| Crystal | Symmetry | Case | Functional | Surface energy γ [J/m2] |
|---|---|---|---|---|
| RbAuI$_{3}$ (100) | C2/m | slab thickness = 5.9 Å | MACE-MPA-0 (machine-learned potential) | 0.09 |